Simulation summary

With r2SCAN + SOC, we obtain for BaTlClF4 (space group No. 12) a valence spin splitting of 0.00 meV, a valence spin splitting coefficient α of 0.00 eV Å, a conduction spin splitting of 0.00 meV and a conduction spin splitting coefficient α of 0.00 eV Å.
Calculations on In2Rh3Ti2 (space group No. 166) with r2SCAN yield an electrons per atom (filled shells, In 5p) of 2.2 and a band centre from the Fermi level (filled shells, In 5p) of -3.30 eV.